1. EtCpH(ads) on Mo(110), EtCpH: 1-ethylcyclopentadiene: rev-vdW-DF2 (remark: this method missed its lab check on binding energies) harmonic Gibbs free energy of adsorption at 10 Pa and 200 °C -1.21 eV, harmonic Gibbs free energy of adsorption at 10 Pa and 300 °C -0.91 eV, harmonic Gibbs free energy of adsorption at 10 Pa and 400 °C -0.61 eV
2. Si(CH3)3(N(C(CH3)(NCH3))(CH3)) in the adsorbed state on the (0001) face of Ru: r2SCAN+rVV10//rev-vdW-DF2 (remark: the same calculation in rev-vdW-DF2 missed its lab check on binding energies) harmonic Gibbs free energy of adsorption at 10 Pa and 200 °C -0.77 eV, harmonic Gibbs free energy of adsorption at 10 Pa and 300 °C -0.41 eV, harmonic Gibbs free energy of adsorption at 10 Pa and 400 °C -0.05 eV
3. cyclo[CH2CH2CH2CH2CH2] adsorbed on Si-terminated tetragonal MoSi2(112): rev-vdW-DF2 (remark: this method missed its lab check on binding energies) harmonic Gibbs free energy of adsorption at 10 Pa and 200 °C 0.72 eV, harmonic Gibbs free energy of adsorption at 10 Pa and 300 °C 0.94 eV, harmonic Gibbs free energy of adsorption at 10 Pa and 400 °C 1.17 eV